Calculated properties

r²SCAN gives the (100) surface plane of PbGe7 [#215] a work function φ of 4.45 eV.

r²SCAN predicts that the (110) surface plane of Y2CdGe2 [#127] has a work function φ of 3.72 eV.

r²SCAN gives the (11-20) surface of Zr5Pb3Sn [P63/mcm] a work function φ of 3.92 eV.

r²SCAN+rVV10 predicts that the (211) surface plane of Ta8Ru [#139] has a work function φ of 4.30 eV.

r²SCAN+rVV10 gives the (001) surface plane of Ti2ZnN [#63] a work function φ of 3.94 eV.

PBEsol predicts that the (001) surface plane of Y2Cu2Zn [#71] has a work function φ of 2.61 eV.

r²SCAN+rVV10 predicts that the (10-11) surface of ScRu2 [P63/mmc] has a work function φ of 3.75 eV.

r²SCAN predicts that the (11-20) surface plane of WGe2 [#180] has a work function φ of 4.41 eV.

r²SCAN gives the (210) surface of HfAs2 [Pnma] a work function φ of 4.60 eV.

r²SCAN gives the (110) surface of CoAl4 [Cmmm] (no spin) a work function φ of 4.28 eV.

PBEsol gives the (221) surface of L12 Ni3Ge [Pm-3m] (no spin) a work function φ of 4.75 eV.

r²SCAN+rVV10 gives the (113) surface plane of SrMg6Al2 [#123] a work function φ of 3.64 eV.

r²SCAN predicts that the (110) surface plane of Co2AlSi [#225] has a work function φ of 4.80 eV.

r²SCAN gives the (001) surface plane of MnPd5S [#123] a work function φ of 5.31 eV.

r²SCAN gives the (10-10) surface of Ti2SnN [P63/mmc] a work function φ of 3.61 eV.

r²SCAN gives the (100) surface plane of Mg2ZrIr3 [#65] a work function φ of 4.42 eV.

r²SCAN predicts that the (0001) surface plane of Hf3Co8Ga [#166] has a work function φ of 3.87 eV.

RPBE gives the (201) surface plane of PdSbTe [#198] a work function φ of 4.51 eV.

LDA gives the (10-1) surface plane of NaHgGe [#14] a work function φ of 3.86 eV.

r²SCAN predicts that the (101) surface plane of MnCoAl5 [#123] has a work function φ of 4.15 eV.

r²SCAN predicts that the (201) surface plane of DyPdSn [#62] has a work function φ of 3.65 eV.

PBEsol predicts that the (101) surface of Tb2Ir2Hg [C2/c] has a work function φ of 3.79 eV.

r²SCAN gives the (102) surface plane of MnFe3 [#123] a work function φ of 4.62 eV.

r²SCAN gives the (11-20) surface plane of MgV2Ru3 [#164] a work function φ of 4.57 eV.